Simulation summary

Formula; Symmetry; Functional; Remark; Result
Y₃Pd₇Au₂; Cmmm; r2SCAN+rVV10; -; volume 17.3 Å³/atom
La₂Bi₂Ti₃O₁₂; Aea2; r2SCANh; -; "theoretical least direct gap 3.44 eV; theoretical band gap with spin-orbit coupling 3.39 eV; density 7.05 g/cm³; energy above competing phases -11 meV/atom"
Al2SbTe; P-3m1; r2SCAN+rVV10; -; net magnetic moment 0.00 μB/atom
MnCu3; P63/mmc; r2SCAN, Reuss's bound at 300 K; -; Reuss bulk modulus at 300 K by r2SCAN 126.5 GPa
Ti₃NbC₄; I4/mmm; r²SCAN; -; resistivity at 300 K of a square wire 8 nm wide in r2SCAN 23.2 μΩ cm
Sr₆CaBi₂F₁₀; Cmmm; r²SCAN; -; formation energy -3.57 eV/atom
Mg₃Nb₂N₅; C2/m; r²SCAN; -; net magnetic moment 0.00 μB/atom
Hf₂CN; P6₃/mmc; r²SCAN; -; net magnetic moment 0.00 μB/atom
NaAu (311) surface; Fm3̄m; r²SCAN; may be polar; surface energy 0.36 J/m2
Na2Ca3Br6Cl2; R-3m; r2SCAN+rVV10; -; "density 2.90 g/cm³; energy above competing phases 27 meV/atom; cohesive energy 3.80 eV/atom"
K₂MgTe₂; Cmc2₁; DD-r2SCANH with spin-orbit coupling; -; excess of the least direct gap over the band gap by DD-r2SCANH 0.00 eV
GaAl(H₂S)BrCl₅·H₂O; P1̄; r2SCAN+rVV10; -; "density 2.32 g/cm³; energy above competing phases -5 meV/atom; cohesive energy 3.34 eV/atom"
half-Heusler TiNiSi; -; r²SCAN; -; "density 5.26 g/cm³; energy above competing phases 47 meV/atom; cohesive energy 5.49 eV/atom"
NaW2SbO8; C2; r2SCAN+rVV10; -; "density 6.75 g/cm³; cohesive energy 5.76 eV/atom"
MgFeSi(PO4)3; R3c; r2SCAN+U; -; bulk modulus 155 GPa
HgZnGeTe₄; I4̄; r2SCAN+rVV10; -; theoretical band gap 0.56 eV